1. atomic F adsorbed on α-cristobalite SiO2(101) with 4.9 Si-H per nm², coverage 0.61 per nm², reacted: on 1 Si, H came loose from the slab, and in the surface 1 Si-H bond opened: HSE06-D3//r²SCAN+rVV10 (remark: not checked against measurements; other products may be lower) reactive adsorption energy E_ads vs. gas-phase adsorbate (more negative = stronger binding) -2.80 eV
2. methyl-terminated OSG (SiCOH) with Me/Si = 1.0 (Si22C22O33H66 cell), reaction Si-O + HBr → Si-Br + H-O of one molecule with one Si-O bond, one representative Si–O–Si bridge (angle 148°, bond to be broken 1.63 Å), attacked Si linked to 3 O and 1 C, leaving O to 2 Si, molecule alongside but not yet reacted: r²SCAN+rVV10 (remark: the glass is a bond-switching model) d(Si–O) between the attacked and leaving atoms 1.63 Å, d(Si–Br) between the attacked atom and the Br from the molecule 3.96 Å, Br–H distance (Br from the molecule, H the transferred atom) 1.45 Å, r(leaving O···transferred H) 6.43 Å
3. rhodium, defect pair of a substitutional zirconium impurity and a monovacancy, most stable configuration on the diffusion path: r²SCAN (remark: the same calculation in PBEsol missed its lab check) lowest eigenvalue of the elastic dipole tensor (positive for lattice expansion) -1.3 eV, intermediate eigenvalue of the elastic dipole tensor (positive for lattice expansion) 3.1 eV, largest eigenvalue of the defect force-dipole tensor (positive when the defect expands the lattice) 4.2 eV
4. vacuum-separated Hf0.5Zr0.5O2 (100) slab containing 6 cation layers and constructed from the monoclinic structure (space group P21/c), Hf/Zr alternating plane by plane, after adsorption of 3 H2O per side per 27 Å² cell: r²SCAN+rVV10 (remark: not checked against measurements; some molecules are loosely bound and turn easily; sensitive to the arrangement of H; the k-mesh can miss a band edge) VBM depth below the mean vacuum level of the two faces 6.53 eV, E_vac − E_CBM averaged over both faces 2.11 eV, theoretical E_gap (counting any surface states) 4.4 eV
5. a-In-Zn-O (cation ratio In:Zn = 1:3), O atom (bonded to 4 Zn at 1.96 to 2.18 Å), quenched sample no. 4, free of defects: r²SCAN (remark: such values missed their lab check; a learned potential made the glass) NQCC C_Q for ¹⁷O 2.95 MHz, EFG tensor asymmetry 0.82
6. amorphous In2O3, O atom (bonded to 4 In; 3.70 Å from the defect) at an O vacancy (charge 0; the missing O was bonded to 3 In; nearest metals In at 1.8 Å, In at 1.8 Å, In at 2.5 Å, In at 3.4 Å and In at 3.7 Å): LAK on r²SCAN geometries (remark: such values missed their lab check; a learned potential made the glass; the sign means little, as η is near 1) NQCC C_Q for ¹⁷O 1.91 MHz
7. Al(C2H5)3Cl* + Cu* → Al(C2H5)2Cl* + Cu(C2H5)* on Al-terminated θ-CuAl2(001): harmonic transition-state theory on r²SCAN+rVV10//rev-vdW-DF2 (remark: the same calculation in rev-vdW-DF2 missed its lab check on barriers; the path may rise further; only an estimate, as no saddle converged) log10 of the site-normalized backward rate constant in s⁻¹ at unit coverages, 300 °C 4.5
8. homogeneous gas-phase protolytic reaction between SiCl(CH3)3 and HCOOH producing Si(CH3)3(OCHO) and HCl: transition-state theory with Eckart tunneling on ωB97M-V//ωB97X-D3(BJ) (remark: this method missed its lab check on rates) log10 of the fraction of collisions leading to reaction at 100 °C (high-pressure limit) -19.3, log10 of the fraction of collisions leading to reaction at 200 °C (high-pressure limit) -16.4, log10 of the fraction of collisions leading to reaction at 300 °C (high-pressure limit) -14.6, log10 of the fraction of collisions leading to reaction at 400 °C (high-pressure limit) -13.3
9. β-silicon nitride (space group P63/m, no. 176), silver-for-silicon substitution, most stable geometry for each charge state: DD-r²SCAN (remark: not checked against measurements) (-/2-) double acceptor level above the valence band 2.45 eV, pressure coefficient of ε(-1/-2) − E_V 13 meV/GPa, pressure coefficient of E_C − ε(-1/-2) 1 meV/GPa
10. Al(N(CH3)2)2(Me-amd) on Al/Ni-terminated NiAl(110), Me-amd: N,N'-dimethylacetamidinate: r²SCAN+rVV10//rev-vdW-DF2 (remark: the same calculation in rev-vdW-DF2 missed its lab check on binding energies) Gibbs adsorption energy within the harmonic approximation at 200 °C and 10 Pa -0.58 eV, Gibbs adsorption energy within the harmonic approximation at 300 °C and 10 Pa -0.18 eV, Gibbs adsorption energy within the harmonic approximation at 400 °C and 10 Pa 0.21 eV
11. substitutional tungsten on an iridium site in a-Ir45Ta55, site average: PBEsol on r²SCAN geometries (remark: not checked against measurements; a learned potential made the glass; only 2 sites gave a value; sites were chosen for an easy hop of the host's atom) E_bind to an adjacent Ir vacancy (> 0 for attraction) -0.19 eV, E_m into a neighbouring V_Ir 1.03 eV
12. nickel monophosphide (space group Pbca, no. 61): r²SCAN+rVV10//rev-vdW-DF2 (remark: not checked against measurements) harmonic Gibbs free energy of formation at 200 °C from solid Ni and black phosphorus -0.477 eV atom⁻¹, harmonic Gibbs free energy of formation at 300 °C from solid Ni and black phosphorus -0.476 eV atom⁻¹, harmonic Gibbs free energy of formation at 400 °C from solid Ni and black phosphorus -0.475 eV atom⁻¹
13. CaNi2P2 (space group I4/mmm, no. 139): r²SCAN with spin–orbit coupling (remark: not checked against measurements) Fermi surface area (both spin channels included) 24.8 Å⁻², average carrier speed at the Fermi level 5.47 ×10⁵ m/s, electronic density of states at the Fermi energy, N(E_F) 0.407 states/(eV atom)
14. TiN (space group Fm-3m), Zn on Ti's site, rich limits set by the pure elements or spontaneous vacancies, ignoring other compounds: r²SCAN (remark: not checked against measurements) dissolution energy of Zn from bulk Zn (Ti-rich) 3.06 eV, dissolution energy of Zn from bulk Zn (N-rich) 0.85 eV
15. amorphous In-Ga-Zn oxide (In:Ga:Zn = 10:1:1), O atom (bonded to 3 In; 3.19 Å from the defect) at an O vacancy holding one H (charge +1; as H on metal; the missing O was bonded to 3 In and 1 Zn; nearest metals In at 2.1 Å, In at 2.2 Å, Zn at 2.4 Å, In at 2.8 Å and In at 3.4 Å): LAK on r²SCAN geometries (remark: such values missed their lab check; a learned potential made the glass) NQCC C_Q for ¹⁷O 4.43 MHz
16. gaseous GeCl3(iPr-amd), iPr-amd: N,N'-diisopropylacetamidinato: PBE0-D3(BJ) dipole moment 7.12 D, highest occupied molecular orbital (HOMO) energy -7.00 eV, theoretical HOMO–LUMO gap 5.72 eV, zero-point correction 656.4 kJ/mol, standard absolute molar entropy, 298 K 588 J/(mol K), harmonic frequency of the mode with the highest IR intensity 1525 cm^-1